Simulation summary

When CaTi₂Ir₂ in I4/mmm (at 7.5 GPa) is calculated with DFT (PBEsol), the lowest zone-centre optic mode frequency (negative when imaginary) is 112.7 cm^-1.
When La₃YO in Pm3̄m (at 1 GPa) is calculated with DFT (PBEsol), the lowest zone-centre optic mode frequency (negative when imaginary) is 90.84 cm^-1.
When ZrSe₂ in Pbca is calculated with DFT (r2SCAN), the lowest zone-centre optic mode frequency (negative when imaginary) is 50.04 cm^-1.
We ran DFT (PBEsol) on TiSnS₃Se in C2/m and found that its lowest zone-centre optic mode frequency (negative when imaginary) is -103.1 cm^-1.
We ran DFT (PBEsol) on Cd₂Zn₃S₂Se₃ in Imm2 and found that its lowest zone-centre optic mode frequency (negative when imaginary) is 34.27 cm^-1.
We ran DFT (r2SCAN) on RuAl₂ in Fddd (-3% biaxial strain in the (001) plane) and found that its lowest zone-centre optic mode frequency (negative when imaginary) is 135.8 cm^-1.
When 1T-PtS₂ in P3̄m1 (-3% biaxial strain in the (10-10) plane) is calculated with SevenNet-l3i5+D3(BJ) (machine-learned potential), the lowest zone-centre optic mode frequency (negative when imaginary) is 229.9 cm^-1.
We ran MACE-MPA-0 (machine-learned potential) on Ir₂CuAl in Fm3̄m and found that its lowest zone-centre optic mode frequency (negative when imaginary) is 128.7 cm^-1.